Simulation summary

Q: What does HSE06 give for missing O atom with F added, near the boundary of amorphous HfO2 on amorphous In2O3 (0.6 Å into the amorphous In2O3 from interface 1) (remark: one site in one model; a lower state of another sort isn't counted; a lower structure may be missing; not checked against measurements)?
A: The binding energy (positive if bound) relative to interstitial F 5.8 Å into the amorphous In2O3 (Fermi level at the VBM of amorphous In2O3) is 1.36 eV and the binding energy (positive if bound) relative to interstitial F 5.8 Å into the amorphous In2O3 (Fermi level at mid-gap of amorphous In2O3) is 1.36 eV.